{"formula": "orthorhombic CaCl₂", "sg": "Pnnm, orthorhombic", "case": "(010)-oriented surface, d_slab = 16.0 Å", "xc": "DFT-r2SCAN", "E_surf [J m⁻²]": 0.3}
{"formula": "NbWMo2S8", "sg": "P3m1", "case": "neutral W-on-Mo antisite (site 1 of 2), 36-atom cell, from the pure elements", "xc": "PBE+D3(BJ)", "ΔEf [eV]": 0.2}
{"formula": "Si5CGe4", "sg": "Imm2", "case": "(100) surface, 7.5 Å film", "xc": "DFT-PBE", "ionization potential (IP) [eV]": 4.7}
{"formula": "NaAgClBr", "sg": "R3m, rhombohedral", "case": "(11-20)-oriented surface, d_slab = 4.1 Å", "xc": "DFT-PBE", "mean nearest-neighbour (NN) spacing [Å]": 2.510, "slab thickness between the outermost nuclei [Å]": 2.922, "shortest nearest-neighbor distance [Å]": 2.420}